Simulation summary

DFT (r2SCAN) run on RuN3Cl2 (C2/m, No. 12) finished: ε_∞ (r2SCAN) = 3.94